ZrSn2N4 in R3m; DFT (r2SCAN); mh* (harmonic average over directions): 1.225 m_e
SnIn2ZnO6 in R-3; DFT (PBEsol); mh* (harmonic average over directions): 1.486 m_e; G_VRH: 57.22 GPa; Young's modulus E in the Hill approximation: 150.6 GPa; C11: 251.2 GPa; C12: 126.0 GPa
BaSF6 in C2; WC (remark: doubtful); mh* (harmonic average over directions): 4.627 m_e
Sc2HfZrN2O4 in C2; DFT (r2SCAN); mh* (harmonic average over directions): 0.971 m_e
Ba2Ga2Al2Se7S in Cm; DFT (r2SCAN) (remark: doubtful); mh* (harmonic average over directions): 0.687 m_e
Na2ZnSiSe4 in I-4; DFT (PBEsol); mh* (harmonic average over directions): 0.498 m_e; C11: 62.68 GPa; C12: 24.78 GPa; C13: 27.08 GPa; C33: 24.54 GPa
TlPbBr3 in R3c; r²SCAN+rVV10; mh* (harmonic average over directions): 0.485 m_e
NaTlS in P4/nmm; DFT-LDA; mh* (harmonic average over directions): 1.354 m_e
SrSe4 in C2/c; DFT (PBEsol); mh* (harmonic average over directions): 0.555 m_e
InGaBP3 in P3m1; DFT (r2SCAN); mh* (harmonic average over directions): 0.232 m_e
Zn4CdS4Se in R3m; DFT (PBEsol); mh* (harmonic average over directions): 0.397 m_e
HgCd2MgSe4 in P3m1; DFT (r2SCAN); mh* (harmonic average over directions): 0.230 m_e
Hf3Mg2GeO10 in Cm; DFT (r2SCAN) (remark: doubtful); mh* (harmonic average over directions): 1.142 m_e
AlIn2ScN4 in Amm2; DFT (r2SCAN) (remark: doubtful); mh* (harmonic average over directions): 1.162 m_e
half-Heusler RhTiSb in F-43m; vdW-DF; mh* (harmonic average over directions): 0.698 m_e; G_VRH: 47.37 GPa; Young's modulus E in the Hill approximation: 126.4 GPa; C11: 184.6 GPa; C12: 97.73 GPa
yttrium orthoniobate (YNbO4) in P2/c; DFT (PBEsol); mh* (harmonic average over directions): 1.722 m_e; G_VRH: 69.50 GPa; Young's modulus E in the Hill approximation: 182.2 GPa; Poisson's ratio (Voigt–Reuss–Hill average): 0.311; isotropic aggregate VP: 6.693 km s⁻¹
PdCs2Te2 in Immm; MS1; mh* (harmonic average over directions): 0.827 m_e
Rb2SBr4I2 in C2/m; DFT (PBEsol) (remark: doubtful); mh* (harmonic average over directions): 0.843 m_e
Zn3CdSe2Te2 in Cm; GLLB-SC; mh* (harmonic average over directions): 0.246 m_e
BeCdGe2As4 in I-42m; hybrid DFT (HSE06) (remark: doubtful: the gap is so narrow that the bands may be inverted); mh* (harmonic average over directions): 0.101 m_e
Na3SeO4H in P-43m; DFT (r2SCAN) (remark: doubtful); mh* (harmonic average over directions): 2.091 m_e
InYSe2 in R-3m; DFT-LDA; mh* (harmonic average over directions): 0.192 m_e
titanium orthosilicate (TiSiO4) in Pnc2; DFT (r2SCAN); mh* (harmonic average over directions): 1.454 m_e
LiCsSe in P4/nmm; SCAN; mh* (harmonic average over directions): 1.032 m_e
MgGa2SeSTe2 in P1; BEEF-vdW; mh* (harmonic average over directions): 0.334 m_e; G_VRH: 17.61 GPa; Young's modulus E in the Hill approximation: 44.31 GPa; maximum zone-centre vibrational frequency of the computational cell: 305.8 cm^-1; Poisson's ratio (Voigt–Reuss–Hill average): 0.258; isotropic aggregate VP: 3.546 km s⁻¹
Ga2In2YN5 in Imm2; BEEF-vdW; mh* (harmonic average over directions): 0.569 m_e
AlInBAs3 in Pmn21; TASK; mh* (harmonic average over directions): 0.173 m_e
CdMg3STe3 in R3m; PBEsol+D3(BJ) (remark: doubtful); mh* (harmonic average over directions): 0.381 m_e
AgSiSb in R3m; DFT (PBEsol) (remark: doubtful: the gap is so narrow that the bands may be inverted); mh* (harmonic average over directions): 0.208 m_e
Bi4Ba3O9 in R32; DFT (PBEsol); mh* (harmonic average over directions): 0.474 m_e
AlScY2S6 in R3; DFT-LDA; mh* (harmonic average over directions): 0.483 m_e
HfBaSe3 in P-1; DFT (r2SCAN); mh* (harmonic average over directions): 0.418 m_e